Compound, Symmetry, Theory, Calculated bandgap [eV], measured
CdF2, Pnma, PBE0@PBE, 5.6, "CdF2 (cubic fluorite, Fm-3m): band gap = 8.0 eV"